| compound | space group | system | method | remark | true shear stress (at 21% shear strain) [GPa] | true shear stress (at 24.5% shear strain) [GPa] | true shear stress (at 28% shear strain) [GPa] |
|---|---|---|---|---|---|---|---|
| cubic Fe (iron) | Im$\bar{3}$m, No. 229 | fully relaxed (110)[1$\bar{1}$0] shear deformation | DFT (r2SCAN) | functionals differ widely for this metal | 6.19 | 6.48 | 6.34 |